* PbMg₆O₈ [Fm-3m, cubic]: r2SCAN meta-GGA formation enthalpy -2.46 eV atom⁻¹
* Cs2IrOCl5 [Cmcm]: r2SCAN+rVV10 formation enthalpy -1.48 eV atom⁻¹
* Y₆P₅S [C2/m, monoclinic]: r2SCAN meta-GGA formation enthalpy -2.00 eV atom⁻¹
* Fr2CdBr2Cl2 [I4/mmm]: r2SCAN+rVV10 formation enthalpy -1.81 eV atom⁻¹
* C₇H₁₉Cl₂N₃OPtS [Cc, monoclinic]: r2SCAN+rVV10 formation enthalpy -0.27 eV atom⁻¹
* NiSe₃O₉ [Cc, monoclinic]: r2SCAN+U formation enthalpy -0.77 eV atom⁻¹
* ScPt₆Sn [P4/mmm, tetragonal]: r2SCAN meta-GGA formation enthalpy -0.77 eV atom⁻¹
* CrAl₃ [I4/mmm, tetragonal]: r2SCAN meta-GGA formation enthalpy -0.20 eV atom⁻¹; vs expt.: CrAl3 (phase not stated): formation enthalpy -12 kcal/mol (298 K)
* CsRb2Ge2I7 [C2/m]: r2SCAN+rVV10 formation enthalpy -1.03 eV atom⁻¹
* PdInTe [F-43m]: r2SCAN meta-GGA formation enthalpy -0.36 eV atom⁻¹
* Ta₇Ir [Pm-3, cubic]: r2SCAN meta-GGA formation enthalpy -0.27 eV atom⁻¹
* Sc2Co21B6 [Fm-3m]: r2SCAN meta-GGA formation enthalpy -0.19 eV atom⁻¹
* Pd₅AgBi [P4/mmm, tetragonal]: r2SCAN meta-GGA formation enthalpy -0.12 eV atom⁻¹
* BaBiSb [Cmcm, orthorhombic]: r2SCAN+rVV10 formation enthalpy -0.84 eV atom⁻¹
* Mo₂Cr₃B₂ [C2/m, monoclinic]: r2SCAN meta-GGA formation enthalpy -0.23 eV atom⁻¹
* Y3Ga2 [P4/mbm]: r2SCAN meta-GGA formation enthalpy -0.62 eV atom⁻¹